Calculated properties

the reaction of the OH⁻ anion with B(OH)2–NHSiH3 (model compound for SiBN) that cleaves the B–N linkage in water (3 additional explicit water molecules, 1 M etchant, associative mechanism) was studied in ωB97M-V/SMD//B3LYP-D4 (remark: this method missed its lab check), where its electronic energy of the entrance-channel complex relative to the separated-reactant asymptote equals -61.0 kJ/mol, its relative electronic energy of TS1 (B–O formation and H transfer, separated reactants set to zero) equals -3.5 kJ/mol, its electronic energy of INT1 (adduct) relative to the isolated reactants equals -60.4 kJ/mol, its electronic energy ΔE of the second TS (transfer of H) measured from the separated reactants equals -31.1 kJ/mol, its Eel(INT2, adduct) − Eel(separated reactants) equals -40.8 kJ/mol and its ΔEel of the B–N bond-breaking transition state TS3 vs. separated reactants equals -34.3 kJ/mol.
Si-N bond scission by aqueous H2SO4 in Si(OH)3-NH2 (a model cluster for Si3N4) (3 more waters included explicitly, 1 mol dm⁻³ etchant with its components already associated, proceeds associatively) was studied in ωB97M-V/SMD//B3LYP-D4 (remark: this method missed its lab check), where its electronic energy of the entrance-channel complex relative to the separated-reactant asymptote equals -88.3 kJ/mol, its relative electronic energy of TS1 (Si–O formation and H transfer, separated reactants set to zero) equals -92.9 kJ/mol, its relative electronic energy of the adduct intermediate (separated reactants set to zero) equals -119.7 kJ/mol, its ΔE‡_elec (separated reactants → TS2, Si–N bond rupture, 2 × H transfer) equals -69.6 kJ/mol and its product complex (PC) electronic energy relative to infinitely separated reactants equals -150.2 kJ/mol.